With HSE, we obtain for a Ga dangling bond (backed by two As and one O) with added F near the interface of Al2O3 on cation-terminated In0.5Ga0.5As(001) (0.3 Å into the In0.5Ga0.5As from interface 2, the lower cation-terminated (001) face of In0.5Ga0.5As against Al2O3) (remark: one site in one model; the site was built around H, so may be tight; a lower structure may be missing; the passivant also bonds to other atoms; not checked against measurements) a passivation energy referenced to molecular F2 (negative = exothermic, E_F at mid-gap of In0.5Ga0.5As) of -3.69 eV and a passivation reaction energy (negative if exothermic) from HF, releasing 1/2 H2 (Fermi level at mid-gap of In0.5Ga0.5As) of -0.78 eV.
With HISS, we obtain for the Si vacancy in zincblende SiGe (an ordered alloy, net spin 2 μB at charge 0 and 3 μB at charge -1, in a metastable form at charge 0) (remark: the spin is unsure; such values missed their lab check) a PL FWHM (0 K, electron capture, initial charge 0) of 0.10 eV and a full width at half maximum of the emission band at 0 K for hole capture at charge -1 of 0.10 eV.
With rev-vdW-DF2//r²SCAN+rVV10, we obtain for trimethyl(pyrrolidino)silane adsorbed on hydroxylated monoclinic HfO2(-111), with 2.3 terminal OH and 2.3 bridging OH per nm² (coverage 0.76 per nm², intact) (remark: not checked against measurements) an energy of adsorption, negative when adsorption is favorable of -1.07 eV.
With ωB97M-V//r²SCAN+rVV10, we obtain for the ligand transfer F* + SiHCl(CH3)2 → Cl* + SiHF(CH3)2, which hands Cl to a top Zr atom (originally bonded to 5 F and 3 O) on fluorinated monoclinic ZrO2(-111), with 18.0 F per nm² (1.33 nm² cell) (remark: not checked against measurements; the ligand ends on another atom; the starting site has a lower form; the surface is metastable, as it has a lower form) a net reaction energy including product desorption, relative to the separated reactants of 0.00 eV.
Calculations on a pair of substitutional F and P atoms on the Cu sublattice of Cu (space group Fm-3m) (108-site supercell) with PBEsol on rescaled r²SCAN geometries (remark: the same calculation in r2SCAN missed its lab check on indium's pairs in Cu and Ag; the two sharing one site, which wasn't tried, may be lower) yield a binding energy E_b in the most energetically favorable arrangement identified (positive values indicate attraction) of 0.269 eV.
Calculations on the gas-phase reaction Pt(CH3)2(cod) → Pt(cyclo[CH2CH2CHCHCH2CHCHCH])(CH3) + CH4 (cod: 1,5-cyclooctadiene) with ωB97M(2)//PBE0-D3(BJ) (remark: the same calculation in ωB97M-V missed its lab check on main-group barriers; a bond opens before this saddle, over an unknown barrier) yield an activation enthalpy at 298 K (one step) of 232.7 kJ mol⁻¹.
With r²SCAN, we obtain for an In atom (bonded to 5 O and 1 H; to 5 O without the defect; 2.13 Å from the defect) at interstitial H (charge -1; as H on metal; nearest metals In at 1.8 Å, In at 2.1 Å, Ga at 2.9 Å, In at 3.6 Å and In at 3.7 Å) in amorphous In-Ga-Zn oxide (In:Ga:Zn = 10:1:1) (remark: not checked against measurements; a learned potential made the glass; usually not the lowest form at this charge; without the cell's charged background, about 0.2 eV higher per unit of positive charge; with the core hole its sign may differ) an In 1s binding energy shift without final-state effects, relative to the In average in the defect-free film of -0.47 eV and an initial-state contribution to the In 1s binding energy shift, referenced to the same atom with no defect present of -0.36 eV.
With LAK on r²SCAN geometries, we obtain for an O atom (bonded to 1 In and 2 Zn at 1.87 to 2.06 Å) in amorphous In-Zn-O with In:Zn = 1:1 (defect-free, quenched sample 1) (remark: such values missed their lab check; a learned potential made the glass) a ¹⁷O quadrupolar coupling constant C_Q of 3.45 MHz.
With PBEsol ΔSCF on r²SCAN+rVV10 geometries, we obtain for a surface Zn atom (bonded to 3 O; 1.7 Å below the adsorbate-free surface's top heavy atom) beside intact adsorbed SiMe3(NHSiMe3) on clean surface of InGaZnO4 in the amorphous phase (coverage 0.86 per nm²) (remark: its lab check passed, but had no case like this; one small patch, and a learned potential made the glass; its calibration, in a metal, may not carry over; a bond of the surface opens) a Zn 2p3/2 binding energy (referenced to the vacuum level of the adsorbate-free surface, calibrated to one measured line) of 1027.86 eV.
With PBEsol at r²SCAN's lattice, we obtain for a H–Sn defect pair (H_i–Sn_Ga) in zincblende GaAs (space group F-43m) (charge 0, C3v symmetry, local vibrational mode: the 2nd highest of 2, a bend or wag of H across its bond to Sn, 2-fold degenerate) a harmonic mode frequency ω (64-site supercell, Brillouin zone sampled at one point) of 692 1/cm.
Calculations on the ligand exchange [NbO(OH)3(H2O)2] + C2H4O2 → [NbO(C2H3O2)(OH)2(H2O)] + 2 H2O in water (ligand, in any protonation state: acetate) with r²SCAN-D4/SMD//B3LYP-D4 with 12 explicit outer waters (remark: not checked against measurements, and ωB97M-V/SMD's mean absolute error on binding constants is 1.8 log units) yield a logarithmic equilibrium constant log K at 25 °C of 0.6.
Calculations on a single B_Mo defect on a site 2.3 Å under the stepped (321) surface of Mo (B relaxes off the site) with r²SCAN+rVV10 on rescaled rev-vdW-DF2 geometries (remark: the same calculation in rev-vdW-DF2 missed its lab check on pure metals) yield a reaction energy of B-for-Mo substitution by BH3 gas, with 3/2 H2(g) and solid Mo as by-products of 0.00 eV and a segregation energy relative to the equivalent site 4.0 Å below the surface (negative if this site is favored) of -1.14 eV.
Calculations on one CH4 molecule in amorphous SiO2 of low density (at one cell's bottleneck, in a ring of 8 Si and 8 O atoms, centred 2.62 Å from the nearest atom of the undisturbed glass, closest contact H to O 2.31 Å) with transition-state theory on r²SCAN+rVV10 (remark: not checked against measurements; the glass is a bond-switching model; uncertain by an order of magnitude or more; a real film may be far more permeable) yield a common logarithm of that cell's permeation coefficient in mol/(m s Pa) for a dilute gas at 25 °C of -17.1, a common logarithm of that cell's permeation coefficient in mol/(m s Pa) for a dilute gas at 200 °C of -16.0, a common logarithm of that cell's permeation coefficient in mol/(m s Pa) for a dilute gas at 400 °C of -15.4 and a common logarithm of that cell's permeation coefficient in mol/(m s Pa) for a dilute gas at 900 °C of -14.6.
Calculations on interstitial N in 4H-SiC (space group P63mc) (4H polytype, charge -1, atom: C with 1 N at 1.43 Å and 3 Si at 1.84 Å, 1.4 Å from the defect) with r²SCAN yield a QTAIM atomic charge of C in the ground state of -1.65 e and a Δq_Bader(C) relative to the pristine bulk of 1.08 e.
With RPBE//r²SCAN+rVV10, we obtain for aluminum (110) surface, bare before adsorption, with 2.2 × 10¹⁴ H atoms/cm² adsorbed (0.90 nm² cell) (remark: r2SCAN+rVV10 missed its lab check on level shifts) an E_vac − E_F of 4.41 eV and a change in work function from the unmodified surface of 0.38 eV.
With r²SCAN on r²SCAN+rVV10 geometries, we obtain for 2H-WSe2:Ta (P63/mmc, [Ta] = 5.0×10²⁰ cm⁻³, 3.12% of W sites) (bulk layered crystal, periodic array of neutral dopants, at the undoped r2SCAN+rVV10 lattice, no spin-orbit coupling) (remark: the same calculation in HSE06 missed its lab check) an optical effective mass m*_opt (undoped host, rigid bands, same hole concentration) of 0.885 mₑ and a rigid-band unscreened plasma energy of the pristine host at equal hole density of 0.886 eV.
Calculations on an O atom (bonded to 2 Si at 1.62 to 1.66 Å with an angle of 121°; 3.3 Å from the defect's centre; 1.8 Å into the Si from the interface) at a Si dangling bond (backed by three Si, a model of the Pb1 centre) (charge +1; 1.4 Å into the Si from the interface) in a stack of Si4O5N2-covered Si(001) with PBEsol ΔSCF on HSE06 geometries (remark: atoms' shifts narrowly missed their lab check; one small model of the interface; includes this model's interface dipole) yield an O 1s binding energy shift relative to the average inside the defect-free amorphous Si4O5N2 of -1.01 eV, an initial-state O 1s CLS vs. the mean line of the defect-free a-Si4O5N2 interior of 0.22 eV and a ΔBE(O 1s), final-state component, w.r.t. avg. BE inside defect-free a-Si4O5N2 of -1.23 eV.
Calculations on Fe replacing B in BN (space group F-43m) with HSE (remark: this method missed its lab check on levels) yield an E_ZPL (hole capture, initial charge -1) of 3.23 eV, a Franck–Condon relaxation energy on hole trapping by the -1 charge state of 0.39 eV, an average phonon energy ⟨ħω⟩ for hole trapping at a defect of charge -1 of 145 meV, a lower bound on the Huang–Rhys factor S for hole capture in charge state -1 of 2.7, a classical activation barrier to radiationless hole capture at a centre of charge -1 of 5.17 eV and an emission peak energy for radiative hole capture in charge state -1 of 2.84 eV.
Calculations on Ti diffusing by the vacancy mechanism in Nb (space group Im-3m) (on Nb's site, paired with a vacancy of Nb) with r²SCAN (remark: not checked against measurements) yield a migration barrier in all three dimensions of 0.57 eV, an energy of the highest solute–vacancy exchange transition state above the lowest-energy solute–vacancy pair of 0.53 eV and an impurity–vacancy binding energy (positive if attractive) of 0.13 eV.
With BEEF-vdW on rescaled rev-vdW-DF2 geometries, we obtain for outward diffusion of O at the Si-terminated C54-TiSi2(111) surface (axes a < b < c, the most weakly bound atom of an adsorbed layer of 4.4 O atoms/nm² (3 per cell), with the others left on the surface, from its most stable site up to 2.15 Å deep to that on the surface) (remark: not checked against measurements; the clean surface is partly reconstructed; metastable, as a structure with a displaced host atom lies lower) a ZPE-uncorrected overall barrier of 0.13 eV.
Calculations on the surface step Rh(CH2CHCH2)2* + O* → Rh(CH2CHCH2)* + CH2CHCH2O* on the (111) face of rhodium with optB88-vdW//rev-vdW-DF2 (remark: this method puts whole depositions too far uphill) yield a reaction energy with each species adsorbed separately of 0.54 eV.
With ωB97X-D3(BJ), we obtain for gaseous Mg(SiH3)Cl (name: chloro(silyl)magnesium) a zero-point vibrational energy (ZPVE) of 0.697 eV, a lowest harmonic vibrational wavenumber of 85 1/cm and a largest harmonic wavenumber of 2217 1/cm.
Calculations on Si replacing O in YAG (Y3Al5O12) (space group Ia-3d) (with the pure elements as reservoirs) with rev-vdW-DF2 with HSE06 band edges (remark: an unsure finite-size correction; not checked against measurements) yield a midgap formation energy of 7.91 eV and a most stable charge state with the Fermi level at midgap of 4 e.
With scalar-relativistic LDA, we obtain for the S + Ti system (two neutral atoms in free space) (lowest electronic state found, relative to the separate atoms) (remark: not checked against measurements) an energy relative to the separated atoms at R = 0.45 Å of 1033.0 eV, an energy relative to the separated atoms at R = 0.5 Å of 772.2 eV, an energy relative to the separated atoms at R = 0.6 Å of 461.3 eV, an energy relative to the separated atoms at R = 0.7 Å of 293.3 eV, an energy relative to the separated atoms at R = 0.8 Å of 182.4 eV and an energy relative to the separated atoms at R = 0.9 Å of 109.7 eV.
With r²SCAN with spin–orbit coupling + Boltzmann transport with a constant mean free path, we obtain for Mo2NiB2 (space group Immm) (r2SCAN structure, axes a < b < c) (remark: the same calculation in r2SCAN missed its lab check) a weak-field ordinary Hall coefficient at 295 K with the magnetic field along the a axis of 2.60 ×10⁻¹⁰ m³/C, an ordinary R_H (B ∥ b, B → 0, 295 K) of -5.07 ×10⁻¹⁰ m³/C, a weak-field ordinary Hall constant at 295 K for a c-axis field (positive if hole-like) of 3.49 ×10⁻¹⁰ m³/C and an ordinary Hall effect (OHE) coefficient averaged over orientations at 295 K (weak field, negative for electrons) of 0.339 ×10⁻¹⁰ m³/C.
Calculations on the reaction Si-C + H2 → Si-H + H-C of one molecule with one Si-C bond in a-SiCN:H with 39 at.% H (modeled as Si36N22C28H54) (at one 1.89 Å bond picked as typical, with the attacked Si bonded to 1 N and 3 C, and the leaving C to 4 Si at angles of 89°, 104° and 132° to the bond, before the molecule comes) with r²SCAN+rVV10 (remark: the glass is a bond-switching model) yield an attacked-Si Bader charge of 2.76 e and a Bader charge q(C) of the leaving atom of -2.77 e.
Calculations on interstitial H near the Si(001)/Si3N4 interface (0.5 Å into the Si from interface 1, bonded to 1 N at charge +1, bonded to 2 Si at charge -1) with HSE (remark: one site in one model; a metastable level; the H stays a proton, with its electrons on the stack's own atoms; this method missed its lab check) yield an E(0/-1) − E_V, with E_V of Si of 0.75 eV, a depth of the (0/-1) transition level below the Si conduction band edge of 0.38 eV, a (0/-1) charge transition level above the a-Si3N4 VBM of 2.26 eV and a separation between the amorphous Si3N4 conduction-band edge and the 0/-1 trap level, E_C − E_t of 2.19 eV.
Calculations on cleavage on the (100) plane of Ru (space group Fm-3m) (cut between atomic planes 1.89 Å apart) with r²SCAN (remark: r2SCAN probably overstates the clean faces' magnetism) yield a maximum local magnetic moment at a rigid opening of 1.9 Å of 0.70 Bohr magnetons, a maximum local magnetic moment at a rigid opening of 2.6 Å of 0.84 Bohr magnetons, a maximum local magnetic moment at a rigid opening of 3.6 Å of 0.90 Bohr magnetons and a maximum local magnetic moment at large rigid separation of 0.91 Bohr magnetons.
Calculations on 2H-WS2 (P63/mmc) containing 2.3×10²¹ cm⁻³ substitutional P_S defects (6.25% of S sites) (bulk layered crystal, periodic array of neutral dopants, at the undoped r2SCAN+rVV10 lattice, no spin-orbit coupling) with HSE06 on r²SCAN+rVV10 geometries (remark: this method missed its lab check) yield a rigid-band c-axis hole optical mass of the dopant-free host at the same carrier concentration of 1.11 mₑ and an optical mass m*_opt normal to c (undoped host, rigid bands, same hole concentration) of 0.677 mₑ.
Calculations on gaseous C6H5O (SMILES Oc1[c]cccc1) with ωB97M-V//ωB97X-D3(BJ) (remark: not checked against measurements) yield an adiabatic electron affinity of 1.72 eV.
Calculations on HF adsorbate on hydroxylated hexagonal wurtzite ZnO(10-10) with surface densities of 3.0 nm⁻² terminal OH, 3.0 nm⁻² bridging OH and 3.0 nm⁻² H2O (coverage 0.75 per nm², reacted: split into F (unbound) and H (on O), 1 F-H bond opened) with RPBE-D3//r²SCAN+rVV10 (remark: not checked against measurements; other products may be lower) yield a reactive adsorption energy from the gas (negative if exothermic) of -0.79 eV.
Calculations on the electron-induced dipolar dissociation of gaseous TeBr2 into Br⁻ and TeBr⁺ with CCSD(T)//ωB97X-D3(BJ) (remark: not checked against measurements) yield an E_th (thermochemical, 0 K) of 7.41 eV.